DFT results

| Compound | Case | Functional | Remark | Result |
|---|---|---|---|---|
| a single Pb adatom on Ir(111) | - | transition-state theory on r2SCAN+rVV10 | this method missed its lab check on barriers | hopping rate per path in the easiest direction at 25 °C 2.2e+10 s⁻¹ |
| α-quartz SiO2 | Cd-for-Si substitution (Cd_{Si}), charge -1, spin 1/2, about C1 symmetry, nucleus: O with 1 Si at 1.66 Å and 1 Cd at 2.40 Å, with the most spin | DFT-HSE06 | - | isotropic ¹⁷O HFCC -42.7 MHz; A_dip(¹⁷O) (A∥ = A_iso + 2A_dip) -132 MHz; e²qQ/h for ¹⁷O -15.1 MHz; η 0.49; Voronoi spin population of the atom 0.902 electrons; atomic s spin population ρs (PAW sphere) 0.012 electrons |